Computed values

- the gas-phase reaction AlMeCl2(NHMe2) → AlMeCl2 + HNMe2: ωB97M-V//PBE0-D3(BJ) (remark: this method missed its lab check) reaction Gibbs energy, Δ_rG, at T = 700 K and p = 1 bar 31 kJ mol⁻¹